Computed values

Calculations on an ordered monolayer of the alcohol C18H38O (R-OH → RO* + ½ H2, R = octadecyl) on bare Pt(111) (5 molecules per nm², 1 per cell) with optB88-vdW on rev-vdW-DF2 geometries (remark: this kind of calculation missed its lab check; such changes were mostly too negative; noisy by about 0.05 eV) yield a work function shift relative to the uncoated surface of -1.26 eV.